Task: estimate the HSE06 on r2SCAN geometries result for an O atom (bonded to 3 In and 1 Ga; 2.97 Å from the defect) at an O vacancy holding one H (charge +1; as H on metal; the missing O was bonded to 3 In and 1 Zn; nearest metals Zn at 2.1 Å, In at 2.1 Å, In at 2.6 Å, In at 2.8 Å and Ga at 3.0 Å) in amorphous InGaZnO4 (remark: such values missed their lab check; a learned potential made the glass; the structure isn't a minimum in HSE06).
Answer: electric quadrupole coupling constant C_Q of the O-17 nucleus 3.35 MHz

Q: What does r²SCAN give for an O atom (bonded to 2 In, 1 Ga and 1 Zn; 3.97 Å from the defect) at an O vacancy holding two H (charge 0; as two H on metals; the missing O was bonded to 1 In and 3 Zn; nearest metals Zn at 1.9 Å, Zn at 1.9 Å, In at 2.1 Å, Zn at 2.2 Å and In at 3.6 Å) in non-crystalline In–Ga–Zn oxide with [In]:[Ga]:[Zn] = 5:1:6 (remark: such values missed their lab check; a learned potential made the glass)?
A: The electric quadrupole coupling constant C_Q of the O-17 nucleus is 3.38 MHz and the electric field gradient asymmetry parameter is 0.55.

Task: estimate the r2SCAN with semicore states result for an O atom (bonded to 3 Ga at 1.88 to 1.91 Å) in Ga$_2$O$_3$ in the amorphous state (melt-quench model no. 4, without defects) (remark: such values missed their lab check; a learned potential made the glass).
Answer: electric quadrupole coupling constant C_Q of the O-17 nucleus 6.05 MHz

Task: estimate the LAK on r2SCAN geometries result for an O atom (bonded to 2 In and 1 Ga; 3.22 Å from the defect) at interstitial H (charge -1; as a hydroxyl; nearest metals Ga at 2.3 Å, In at 2.7 Å, Ga at 2.9 Å, In at 2.9 Å and Ga at 2.9 Å) in non-crystalline In–Ga–Zn oxide with [In]:[Ga]:[Zn] = 2:2:1 (remark: such values missed their lab check; a learned potential made the glass; metals trap two of the electrons, and in HSE06 such forms are almost never as stable as charge +1).
Answer: electric quadrupole coupling constant C_Q of the O-17 nucleus -2.45 MHz